Q: What does PBEsol give for Al1 Ga2 N3 in #156 (under 4 GPa)?
A: The a-axis length is 3.138 angstrom, the c-axis lattice parameter is 15.26 angstrom, the density ρ is 5.319 g/cc, the average nearest-neighbor distance ⟨dNN⟩ is 1.908 angstrom, the distance from aluminum to the closest atom in its first coordination shell is 1.884 angstrom and the first-shell Al bond distance (max.) is 1.902 angstrom.

Task: estimate the PBE result for Ge1 Ni2 Si1 in #31 (uniaxial strain ∥ [100]: -2%).
Answer: a-axis length 3.324 angstrom, lattice constant b 5.391 angstrom, c-axis lattice parameter 5.778 angstrom, density ρ 6.997 g/cc, average nearest-neighbor distance ⟨dNN⟩ 2.325 angstrom and distance from germanium to the closest atom in its first coordination shell 2.371 angstrom

Task: estimate the PBEsol result for Hf1 O9 Sr3 Ti2 in #164.
Answer: a-axis length 5.599 angstrom, c-axis lattice parameter 6.872 angstrom, density ρ 6.062 g/cc, average nearest-neighbor distance ⟨dNN⟩ 2.116 angstrom, distance from titanium to the closest atom in its first coordination shell 1.938 angstrom and first-shell Ti bond distance (max.) 1.964 angstrom

Q: What does PBEsol give for SiO2 in I41/amd?
A: The a-axis length is 3.501 angstrom, the c-axis lattice parameter is 8.471 angstrom, the density ρ is 3.844 g/cc and the average nearest-neighbor distance ⟨dNN⟩ is 1.766 angstrom.
Measurements on SiO2 (crystalline silica) find a density of 2.66 g/cm³.

Task: estimate the r²SCAN result for Ge1 Si3 Ti3 Zr1 in #6 (-2.4% (001) biaxial strain).
Answer: a-axis length 4.990 angstrom, lattice constant b 3.610 angstrom, c-axis lattice parameter 6.846 angstrom, density ρ 5.274 g/cc, average nearest-neighbor distance ⟨dNN⟩ 2.494 angstrom and distance from zirconium to the closest atom in its first coordination shell 2.591 angstrom

Task: estimate the PBE result for Ag1 Al8 Cu4 Ir3 in #8 (-0.5% (100) biaxial strain).
Answer: a-axis length 17.35 angstrom, lattice constant b 4.196 angstrom, c-axis lattice parameter 7.242 angstrom, density ρ 7.945 g/cc, average nearest-neighbor distance ⟨dNN⟩ 2.503 angstrom and distance from aluminum to the closest atom in its first coordination shell 2.429 angstrom

Q: What does PBEsol give for MgCuAl4O8 in F-43m?
A: The a-axis length is 8.097 angstrom, the density ρ is 4.051 g/cc, the average nearest-neighbor distance ⟨dNN⟩ is 1.920 angstrom, the distance from aluminum to the closest atom in its first coordination shell is 1.911 angstrom and the first-shell Al bond distance (max.) is 1.926 angstrom.

Task: estimate the PBE+D3(BJ) result for Mo3 Re1 S5 Se3 in #156.
Answer: a-axis length 3.211 angstrom, c-axis lattice parameter 24.43 angstrom, density ρ 6.633 g/cc and average nearest-neighbor distance ⟨dNN⟩ 2.440 angstrom

Q: What does PBEsol give for Cd2 Mn1 Te3 in #8?
A: The a-axis length is 7.771 angstrom, the lattice constant b is 4.527 angstrom, the c-axis lattice parameter is 10.99 angstrom, the density ρ is 5.691 g/cc, the average nearest-neighbor distance ⟨dNN⟩ is 2.730 angstrom and the β (conventional cell) is 90.02 °.

Task: estimate the PBE result for PdTe2 in P-3m1 (-2% biaxial strain in the (0001) plane).
Answer: a-axis length 4.007 angstrom, c-axis lattice parameter 5.320 angstrom, density ρ 8.118 g/cc, average nearest-neighbor distance ⟨dNN⟩ 2.714 angstrom, distance from palladium to the closest atom in its first coordination shell 2.714 angstrom and first-shell Pd bond distance (max.) 2.714 angstrom
In experiments on unstrained PdTe2 (CdI2 type (C6), P-3m1), a = 4.03, c = 5.12 Å. In experiments on unstrained PdTe2 (CdI2 type, P-3m1), the density is 8.29 g/cm³ (polycrystal).

Task: estimate the PBE result for Ge6SSe2Te3 in C2.
Answer: a-axis length 7.103 angstrom, lattice constant b 13.01 angstrom, c-axis lattice parameter 7.117 angstrom, density ρ 5.441 g/cc, average nearest-neighbor distance ⟨dNN⟩ 2.668 angstrom and β (conventional cell) 110.6 °

Task: estimate the PBEsol result for Ge3 Sn1 in #160.
Answer: a-axis length 4.170 angstrom, c-axis lattice parameter 20.49 angstrom, density ρ 5.434 g/cc, average nearest-neighbor distance ⟨dNN⟩ 2.507 angstrom, distance from germanium to the closest atom in its first coordination shell 2.454 angstrom and first-shell Ge bond distance (max.) 2.647 angstrom

Q: What does r²SCAN give for C5 Ge1 Si6 in #157 (uniaxial strain ∥ [112̄0]: +3%)?
A: The a-axis length is 5.576 angstrom, the c-axis lattice parameter is 5.264 angstrom, the density ρ is 3.469 g/cc, the average nearest-neighbor distance ⟨dNN⟩ is 1.945 angstrom, the distance from silicon to the closest atom in its first coordination shell is 1.881 angstrom and the first-shell Si bond distance (max.) is 2.029 angstrom.

Task: estimate the PBE result for Cd2 S3 Te1 Zn2 in #156.
Answer: a-axis length 4.118 angstrom, c-axis lattice parameter 13.76 angstrom, density ρ 4.761 g/cc and average nearest-neighbor distance ⟨dNN⟩ 2.467 angstrom

Task: estimate the PBE result for W2MoGeSi5 in Cm (-3% uniaxial strain along [010]).
Answer: a-axis length 12.20 angstrom, lattice constant b 4.454 angstrom, c-axis lattice parameter 4.606 angstrom, density ρ 9.145 g/cc, average nearest-neighbor distance ⟨dNN⟩ 2.584 angstrom and distance from molybdenum to the closest atom in its first coordination shell 2.577 angstrom

Q: What does PBE+D3(BJ) give for a nanosheet of In6 S1 Se2 Te3?
A: The a-axis length is 4.212 angstrom, the lattice constant b is 11.64 angstrom, the average nearest-neighbor distance ⟨dNN⟩ is 2.724 angstrom and the thickness d from the bottommost to the topmost atom is 12.84 angstrom.

Q: What does PBE give for B4 Ru1 in #58?
A: The a-axis length is 4.757 angstrom, the lattice constant b is 5.539 angstrom, the c-axis lattice parameter is 3.130 angstrom, the density ρ is 5.811 g/cc, the average nearest-neighbor distance ⟨dNN⟩ is 1.803 angstrom and the distance from ruthenium to the closest atom in its first coordination shell is 2.109 angstrom.

Task: estimate the PBE+U result for Cd4 Gd1 Pd1 in #63.
Answer: a-axis length 4.206 angstrom, lattice constant b 16.60 angstrom and c-axis lattice parameter 7.972 angstrom

Task: estimate the PBE+U result for Ca2 Fe2 Ge1 O7 in #113.
Answer: a-axis length 8.020 angstrom and c-axis lattice parameter 5.297 angstrom

Q: What does PBE give for Bi6 Ho4 Mn3 Sb2 in #115?
A: The a-axis length is 4.448 angstrom and the c-axis lattice parameter is 20.06 angstrom.

Task: estimate the PBE result for Ruddlesden-Popper Sr₂SnO₄ in #139 (-0.75% (001) biaxial strain).
Answer: a-axis length 4.089 angstrom, c-axis lattice parameter 12.72 angstrom, density ρ 5.591 g/cc, average nearest-neighbor distance ⟨dNN⟩ 2.160 angstrom, distance from oxygen to the closest atom in its first coordination shell 2.044 angstrom and first-shell O bond distance (max.) 2.091 angstrom
Experiment gives unstrained Sr2SnO4 (K2MgF4 type, I4/mmm) a = 4.037, c = 12.53 Å.

Q: What does PBE give for Ba1 O6 Sr1 Ti2 in #123?
A: The a-axis length is 3.988 angstrom, the c-axis lattice parameter is 7.972 angstrom, the density ρ is 5.456 g/cc and the average nearest-neighbor distance ⟨dNN⟩ is 2.146 angstrom.

Q: What does PBE+D3(BJ) give for Hg2 Sb2 Te5 in #164 (-1% (0001) biaxial strain)?
A: The a-axis length is 4.276 angstrom, the c-axis lattice parameter is 16.71 angstrom, the density ρ is 8.049 g/cc, the average nearest-neighbor distance ⟨dNN⟩ is 3.015 angstrom, the distance from mercury to the closest atom in its first coordination shell is 3.005 angstrom and the first-shell Hg bond distance (max.) is 3.042 angstrom.

Task: estimate the PBE result for Ir1 Ni1 O6 Sr2 in #87 (under 16 GPa) (remark: doubtful).
Answer: a-axis length 5.361 angstrom, c-axis lattice parameter 7.850 angstrom, density ρ 7.687 g/cc, average nearest-neighbor distance ⟨dNN⟩ 2.042 angstrom, distance from nickel to the closest atom in its first coordination shell 1.935 angstrom and first-shell Ni bond distance (max.) 1.985 angstrom